crystal & space group & system & theory & average net Bader charge of 2 gallium atoms at a distance of 2.4 Å from the defect centre [e] & Bader effective charge of an individual Ga atom at a distance of 2.5 Å from the defect center [e] & average net Bader charge of 2 nitrogen atoms at a distance of 2.5 Å from the defect centre [e] & Bader effective charge of an individual N atom at a distance of 2.6 Å from the defect center [e] & Bader effective charge of an individual Ga atom at a distance of 3.3 Å from the defect center [e] & average net Bader charge of 2 nitrogen atoms at a distance of 3.7 Å from the defect centre [e] \\
\hline
wurtzite gallium nitride & P6_3mc & Li(Ga)-O(N) pair, charge state -1 & r2SCAN & 1.66 & 1.66 & -1.65 & -1.65 & 1.61 & -1.62 \\